## ScNbO₄ (scandium orthoniobate) (P4̄m2, No. 115), on the lattice of YNbO4
r2SCAN results
remark: doubtful
harmonic average of the effective mass of holes over crystal directions: 1.777 m₀

## α-cristobalite germanium(IV) oxide (P4₁2₁2, No. 92)
LDA results
harmonic average of the effective mass of holes over crystal directions: 2.373 m₀

## CH₇N₇O₄ (Pc, No. 7), -3% biaxial strain in the (001) plane, other dimensions held
rVV10 results
remark: doubtful
harmonic average of the effective mass of holes over crystal directions: 4.049 m₀

## Cl₅N₂P (P1, No. 1), at 1.5 GPa
r²SCAN+D3(BJ) results
harmonic average of the effective mass of holes over crystal directions: 3.024 m₀